DFT results

crystal	space group	theory	remark	highest polar longitudinal frequency [cm-1]	experiment
monoclinic Tb₃ONSe₂	C2/m	r2SCAN meta-GGA	-	672	-
orthorhombic NiLa₂O₄	Cmce	PBEsol+U	-	671	-
triclinic Eu₂(C₂O₄)(HPO₃)₂·4H₂O	P1̄	r2SCAN and HSE06	-	3679	-
orthorhombic N₂H₈VOF₄	Pna2₁	r2SCAN+U+rVV10 and HSE06	-	3460	-
orthorhombic caesium calcium iodide	Pnma	r2SCAN and r2SCAN+rVV10	-	204	-
hexagonal SrO (strontium monoxide)	P6₃/mmc	r2SCAN meta-GGA	-	477	SrO (cubic, Fm-3m): zone-centre LO phonon = 487 cm⁻¹
orthorhombic silicon diarsenide	Pbam	r2SCAN and r2SCAN+rVV10	-	445	-
C12H20	P-1	r2SCAN and r2SCAN+rVV10	-	3114	-
Na6O(SO4)2	Fm-3m	r2SCAN meta-GGA	-	1191	-
tetragonal C₂₄H₂₀BNa (sodium tetraphenylboron)	I4̄2m	r2SCAN and r2SCAN+rVV10	has imaginary modes	3196	-
tetragonal Fe₂Pr₂O₃Se₂	I4/mmm	r2SCAN and PBEsol+U	-	543	-
tetragonal MgGa₂S₄ (magnesium gallium sulfide)	I4̄	r2SCAN meta-GGA	-	410	-
orthorhombic CuCsS₄	P2₁2₁2₁	r2SCAN and r2SCAN+rVV10	-	485	-
MgBr2	P-3m1	r2SCAN and r2SCAN+rVV10	-	340	-
α-potassium tetrafluoroargentate(II)	-	PBEsol+U	-	448	-
orthorhombic ZrInCuSe₂S	Cmcm	r2SCAN meta-GGA	-	297	-
monoclinic MnNiDy₂O₆	P2₁/c	r2SCAN+U and HSE06	-	697	-
CuAlTe2	I-42d	r2SCAN and r2SCAN+rVV10	-	334	-
MgAgAs-type NiLuSb	-	r2SCAN meta-GGA	-	203	-
LiInMo2O8	C2/c	r2SCAN meta-GGA	-	972	-
Tl3SbS3	R3m	r2SCAN and r2SCAN+rVV10	-	332	-
orthorhombic ThK₅F₉	Cmc2₁	r2SCAN meta-GGA	-	465	-
Sr3TeS2	P-3m1	r2SCAN and r2SCAN+rVV10	-	267	-
SrAl2O4	P21	r2SCAN meta-GGA	-	938	-
trippkeite copper(II) metaarsenite	-	r2SCAN and HSE06	-	777	-
Bi4Sb2S9	C2/c	r2SCAN and r2SCAN+rVV10	-	315	-
Cs2CaTa6Cl18	R-3	r2SCAN meta-GGA	-	327	-
tetragonal Mn₃O₂F₄	P4₂/mnm	r2SCAN+U and HSE06	-	711	-
Co(IO3)2	P21	r2SCAN and HSE06	-	806	-
hexagonal AuLa₃SiS₇	P6₃	r2SCAN meta-GGA	-	554	-
tetragonal ThCl₄ (thorium chloride)	I4₁/amd	r2SCAN and r2SCAN+rVV10	-	298	-
ScIrO4	P21/c	PBEsol+U	-	707	-